Q: What does DD-PBE0 on HSE06 geometries give for Ti on Si's site next to interstitial C in 4H-SiC in P63mc (4H polytype, charge +1, spin 1/2, on the quasi-cubic site of Si, about Cs symmetry, nucleus: C with 1 C at 1.29 Å, 2 Si at 1.89 Å and 1 Ti at 2.31 Å, with the most spin) (remark: this charge is never the stable one)?
A: The isotropic ¹³C hyperfine coupling constant is 27.9 MHz, the dipolar part of the ¹³C hyperfine interaction, (A∥ − A_iso)/2 is 26.6 MHz and the N↑ − N↓ in the atom's Voronoi cell is 0.283 electrons.

Task: estimate the DFT-HSE06 result for B on C's site next to Mg on C's site in C in Fd-3m (charge 0, spin 1/2, about Cs symmetry, nucleus: C with 4 C at 1.53 to 1.55 Å, 2.33 Å from the atom with the most spin).
Answer: isotropic ¹³C hyperfine coupling constant 28.0 MHz, dipolar part of the ¹³C hyperfine interaction, (A∥ − A_iso)/2 5.07 MHz, N↑ − N↓ in the atom's Voronoi cell 0.037 electrons, s-orbital spin population in the atom's PAW sphere 0.005 electrons and atomic p spin population ρ_p (PAW sphere) 0.025 electrons